First-principles data

hcp cobalt (P6$_{3}$/mmc), substitutional rhodium atom by RPBE → m$_{loc}$ (solute) 0.6 μB, total magnetization change on defect formation -0.7 μB